Calculated properties

* Co1 Cu1 In2 Se5 (P1): r2SCAN+rVV10 E_f -0.47 eV/atom
* Te3 Zn1 Zr1 (Pm): r2SCAN+rVV10 net magnetization 0.00 μ_B/atom
* VO (P63/mmc), transition: Néel: HSE06 fit to orders Curie-Weiss temperature from HSE06 energy mapping -2840 K
* Hg3 Pd4 Te2 (P4̄m2): r2SCAN+rVV10 E_f -0.15 eV/atom
* Ti4MoNi3 (Cmcm): GGA-PBEsol atomic volume 13.7 Å3/atom
* Be1 Cs1 S3 V1 (P2₁/m): r2SCAN meta-GGA ρ_calc 3.47 g/cc, E_hull (compound itself excluded from the hull) 81 meV per atom, E_coh 4.26 eV/atom
* Sn3Sb2Te6 (R-3m), start: HSE06: G0W0@HSE06 with spin-orbit coupling energy margin of the class assignment at the G0W0 level 0.21 eV, signed inversion gap at the G0W0 level (negative when bands are inverted) 0.21 eV
* Al1 Li1 Pt1 Ti1 (F4̄3m): HSE06 hybrid DFT calculated Eg 1.69 eV
* SbC2N2F5 (Cmcm), (130) surface: r2SCAN+rVV10 E_surf 0.17 J/m²
* ordered GaSe₀.₇₅S₀.₂₅ (P3m1): G0W0 with spin-orbit coupling calculated Eg 2.29 eV
* As2 Te1 Zr2 (P2/m), no spin: r2SCAN+rVV10 atomic volume 24.7 Å3/atom
* N4 Nb3 (Cmcm): r2SCAN meta-GGA E_f -1.12 eV/atom
* BaAl₂Si₂O₈ (barium aluminosilicate) (P3̄): diffusion Monte Carlo on cohesion (with LDA's fixed nodes, against r2SCAN+rVV10) ΔE_coh (DMC − DFT) -0.02 eV/atom
* Zr2AgB3 (R3m): r2SCAN meta-GGA E_f -0.77 eV/atom
* Ag1 Cr1 Ge2 (P4/mmm): r2SCAN meta-GGA E_f 0.10 eV/atom
* (211) O5 V4 surface (I4/m): r2SCAN meta-GGA E_surf 1.77 J/m²
* Cu1 Fe1 O5 Sc2 (Pna2₁): r2SCAN+U ρ_calc 4.65 g/cc, E_hull (compound itself excluded from the hull) 105 meV per atom
* BaMgS2 (I-42d): r2SCANh E_f -1.97 eV/atom
* Cu1 Lu1 O3 (P2₁/c): r2SCAN+U bulk elastic modulus 163 GPa
* Ba1 Ge2 O4 (P2₁/c): r2SCAN meta-GGA calculated minimum direct energy gap 3.67 eV
* CoSnNbO6 (P21): r2SCAN+U+rVV10 atomic volume 10.6 Å3/atom
* S4 Sr1 Y2 (C2/m): r2SCAN meta-GGA bulk elastic modulus 48 GPa
* Na2O (Fm-3m): diffusion Monte Carlo on cohesion (with LDA's fixed nodes) DMC cohesive energy 3.04 eV/atom [experiment: cohesive energy = 881 kJ/mol (atomization energy of the solid, per formula unit)]
* F3 K3 O4 Tc2 (I4/mmm): r2SCAN meta-GGA ρ_calc 4.34 g/cc, E_hull (compound itself excluded from the hull) 99 meV per atom, E_coh 4.62 eV/atom
* Cr1 Ge2 Zr2 (P4/mbm): r2SCAN meta-GGA (remark: the magnetic order is undecided) net magnetization 0.00 μ_B/atom
* As2 Cu1 Tm1 Zn1 (P3m1): HSE06 hybrid DFT (remark: 4f levels left out) calculated minimum direct energy gap 1.29 eV
* Cu1 La3 O5 (P2₁/m): r2SCAN meta-GGA calculated Eg 2.89 eV
* Si1 Yb2 (Fm3̄m): r2SCAN meta-GGA (remark: the magnetic order is undecided) highest magnetic moment on any atom 0.13 μ_B, magnetization 0.03 T, energy by which FM order is favored over the best competing order 1 meV per magnetic atom
* P2 Si3 Zn1 (I4̄m2): LAK atomic volume 19.8 Å3/atom
* Ga5 Ge3 (C2): r2SCAN meta-GGA net magnetization 0.00 μ_B/atom
* Bi1 Ga1 O2 (P1̄): r2SCAN+rVV10 atomic volume 15.9 Å3/atom
* B28C3 (P1): r2SCAN meta-GGA E_f -0.05 eV/atom